CH3CC adsorbed on Ru(0001) precovered with 9.8 O per nm², 1.02 nm² cell by rev-vdW-DF2 (remark: this method missed its lab check on clean surfaces) => E_f (vs. CH₄(g), H₂(g)) 3.33 eV, ΔE_ads relative to the clean surface (positive = weaker adsorption) 1.10 eV
CNH2 adsorbed on Mo(321) by r2SCAN+rVV10//rev-vdW-DF2 (remark: the same calculation in rev-vdW-DF2 missed its lab check) => formation energy E_f with respect to gaseous CH₄, NH₃ and H₂ 0.44 eV